r2SCAN meta-GGA run on tetragonal Ti2Si in I4/mcm finished: volume = 15 Å³ per atom